Simulation summary

NiCuAl2 in Fm-3m, (110) facet, t_film = 4.1 Å by HISS (remark: doubtful) → work function φ 4.76 eV
SrNbO3 in R-3c, (11-20) facet, t_film = 8.5 Å by DFT-HSE06 → mean density of states in a window of roughly ±0.2 eV centred on EF 0.290 states/eV per atom
monoclinic ruthenium tetraphosphide, (010) facet, t_film = 7.0 Å by DFT-HSE06 → EA 4.82 eV
Co2NiCu in I-4m2 by OFR2 (remark: doubtful: it includes the strain energy of another functional's geometry) → formation enthalpy 0.09 eV atom⁻¹
LaCu2O4 in I4_1/a by DFT-r2SCAN → lattice constant a 5.875 angstrom, cell length c 9.753 angstrom, density ρ 6.512 g/cm³, mean NN distance 1.978 angstrom, mean separation ⟨d⟩ between lanthanum and its 8 closest neighbors 2.515 angstrom
SbVO4 in P2_1/c, (001) facet, t_film = 5.2 Å by DFT-PBEsol (remark: not the ground state) → net magnetization 0.00 μB per atom
PbCdSnTe3 in Imm2, (010) surface, 9.4 Å film by DFT-r2SCAN → EA 4.11 eV
Pt5Cu2Ga in Pbam, (100) facet, t_film = 8.1 Å by DFT-HSE06 → work function φ 5.00 eV